DFT results

HSE12 gives Hf3ZrO (Pm-3m) a bulk modulus K of 142 GPa.
r²SCAN+SOC gives a hafnium-on-zirconium substitution (site 2 of 3) in Zr2S3 (R-3) (1-in-16 replacement) a density of states within about 0.4 eV of the Fermi energy of 0.413 states/eV per atom.
HISS predicts that the (001) surface of HfTa5W6 (Immm) (20.5 Å film) has a WF of 5.1 eV.
DFT (r2SCAN) predicts that Ag2ZnGeSe4 (C2) has an electron effective mass of 0.09 m_0.
DFT (PBEsol) predicts that Si substituting for In (site 2 of 2) in KInBr3 (P-3) (1 in 8) has a ΔE_sub of 1.8 eV.
DFT (LDA) gives MgPd2Cu (Fm-3m) (remark: doubtful: it includes the strain energy of another functional's geometry) a formation enthalpy of -0.5 eV atom⁻¹.
DFT (PBEsol) gives HfAgZn14 (Amm2) a density of states within about 0.4 eV of the Fermi energy of 0.295 states/eV per atom.
hybrid DFT (HSE06) gives the (001) surface of Rb5ClI4 (Immm) (12.7 Å film) a calculated minimum direct energy gap of 4.156 eV.
DFT (LDA) gives Na2ReI6 (P-31m) (remark: not the ground state; doubtful) an orientationally averaged effective hole mass (harmonic average) of 1.286 m_0.
MS2 gives a neutral nitrogen monovacancy (site 3 of 4) in HfZr2N2O3 (Cm) (32-atom cell, μi = μi(pure element)) (remark: doubtful: it includes the strain energy of another functional's geometry) a formation enthalpy of 4.4 eV.
hybrid DFT (HSE06) predicts that a neutral Cl vacancy (next to 2 Mg and 1 Mn) in MgMn2Cl6 (C2/m) (36-atom cell, from the pure elements) (remark: not the ground state; doubtful: it includes the strain energy of another functional's geometry) has a formation enthalpy of 4.7 eV.
hybrid DFT (HSE06) predicts that the (100) facet of BaMgS2 (Pmmn) (12.5 Å thick film) has a surface energy σ of 0.6 J/m².
r²SCAN+D3(BJ) predicts that Cu2HfP2 (P-3m1) has a density of states within about 0.4 eV of the Fermi energy of 0.129 states/eV per atom.
r²SCAN+D3(BJ) predicts that a neutral Se vacancy (next to 3 V) in PtV2Se6 (C2/m) (27-atom cell, from the pure elements) has a formation enthalpy of 1.5 eV.
LAK predicts that AlGaSi2O6 (P31m) has a formation enthalpy of -2.7 eV atom⁻¹.
hybrid DFT (HSE06) predicts that a tantalum-on-niobium substitution (14-fold site) in Ti2Nb5Mo (I4/mmm) (1-in-20 replacement) has a ΔE_sub of 0.0 eV.
DFT (r2SCAN) gives a mercury-on-boron substitution in BaSb2B2O7 (R32) (1-in-6 replacement) a ΔE_sub of 7.4 eV.
DFT (PBEsol) predicts that B substituting for C (next to 2 Hf, 3 Ta and 1 V) in HfTa4VC4 (P2/m) (1 in 16) has a density of states within about 0.4 eV of the Fermi energy of 0.305 states/eV per atom.
HISS gives a (111) film of Rb2ZrBr6 (approximately 12 Å thick, indexed in the ordered unit cell, with K on the outermost Rb sites) a calculated bandgap of 4.5 eV.
hybrid DFT (HSE06) gives TaNiSi (R-3m) (remark: doubtful: it includes the strain energy of another functional's geometry) a formation enthalpy of -0.2 eV atom⁻¹.
DFT (r2SCAN) predicts that a neutral boron monovacancy in IrB (P6_3/mmc) (calculated in a cell of 32 atoms) has a density of states within about 0.4 eV of the Fermi energy of 0.282 states/eV per atom.
DFT (r2SCAN) predicts that Sc4Pd4SnPb (P4/m) has an average volume per atom of 19 Å3/atom.
DFT (r2SCAN) gives a neutral phosphorus monovacancy (site 5 of 7) in Ga6Al2P7Sb (P1) (calculated in a cell of 32 atoms) a net magnetic moment of the simulation cell (spin only) of 1 μB and a highest spin moment of any atom of 0.121 μB.
BEEF-vdW gives a sheet of WMoS4 (Cmm2) (1-layer) a VBM depth below vacuum of 6.1 eV.
hybrid DFT (HSE06) gives the (100) facet of Ba2CdAsBi (Cmc2_1) (7.1 Å thick film) a calculated bandgap of 0.6 eV.
PET-OMAD-S (machine-learned potential) predicts that the (11-20) facet of HfTa2NbC4 (R3m) (7.9 Å thick film) has a surface energy σ of 3.5 J/m².
LC-ωPBE predicts that neutral hydrogen at an interstitial site in NaHgBiF6 (P3) (calculated in a cell of 27 atoms) (remark: doubtful) has a calculated width of the largest electronic gap close to EF of 6.542 eV.
SevenNet-0 (machine-learned potential) gives GdNiGa (P-62m) a formation enthalpy of -0.6 eV atom⁻¹.
DFT (LDA) predicts that the (100) surface of Ba2Au2Sn (Immm) (4.8 Å film) has a surface energy σ of 0.9 J/m².
DFT (LDA) gives PtSeS (P3m1) (remark: doubtful: it includes the strain energy of another functional's geometry) a mixing enthalpy with respect to P-3m1 PtSe2 and P-3m1 PtS2 of 10.48 meV per atom.
DFT (r2SCAN) predicts that TiNb2Ru3 (P-3m1) has an average volume per atom of 15 Å3/atom.
In experiments on In (phase not stated), the mean surface energy is 0.674 J/m² (high temperature, printed temperature unit doubtful). DFT (r2SCAN) predicts that the (11-20) facet of In (P6_3/m) (8.8 Å thick film) has a surface energy σ of 0.3 J/m².